HSE06 run on PdAuBi6(11-20) surface (#148), 7.0 Å thick layer (remark: doubtful: it includes the strain energy of another functional's geometry) finished: specific surface energy = 0.36 J m⁻²
PBEsol run on Y2NiF8(110) surface (#12), 5.5 Å thick layer finished: specific surface energy = 1.05 J m⁻²